Calculated properties

Crystal; Space group; System; Functional; Remark; Surface energy [J/m²]
rhombohedral Zr2WVC4; #160; (11-20) face, film 6.3 angstroms in thickness; N12; doubtful: it includes the strain energy of another functional's geometry; 2.90